Computed values

Mg2Zn2S3Te (Cmmm) was studied in PET-OMat-S (machine-learned potential), where its ΔE_f equals -0.79 eV atom⁻¹.